{"formula": "Pca2_1 ZrO2 (011) slab in vacuum (8 cation layers)", "case": "bulk P along [001], H2O surface density of 5 per 38 Å² on each of the two faces", "xc": "PBEsol on r2SCAN+rVV10 geometries", "remark": "not checked against measurements; some molecules are loosely bound and turn easily; sensitive to the arrangement of H", "electron potential energy in vacuum outside the positive polar surface minus that outside the negative one [eV]": -1.89}
{"formula": "Pca2_1 Hf0.5Zr0.5O2 (011) slab in vacuum (6 cation layers)", "case": "c-axis polarization, alternating hafnium and zirconium planes, uptake of 3 H2O per face, negative face gaining 1 H⁺ from the positive face, both per 37 Å² cell", "xc": "r2SCAN+rVV10", "remark": "not checked against measurements; some molecules are loosely bound and turn easily; sensitive to the arrangement of H", "electron potential energy in vacuum outside the positive polar surface minus that outside the negative one [eV]": -0.30, "ionization energy shift with respect to the bare film (referenced to the bulk band edge, average of both faces) [eV]": -0.30}
{"formula": "a free-standing (101) film of 6 cation layers cut from polar orthorhombic (Pmn21) HfO2", "case": "indexed on a 3.4 × 5.1 × 3.8 Å cell, 1×2 cell, with 1 × (O²⁻ added on the positive face and O²⁻ taken off on the negative face) per 52 Å² cell", "xc": "HSE06 on r2SCAN+rVV10 geometries", "remark": "not checked against measurements; it may have no barrier to the lower form; only metastable", "electron potential energy in vacuum outside the positive polar surface minus that outside the negative one [eV]": 0.64}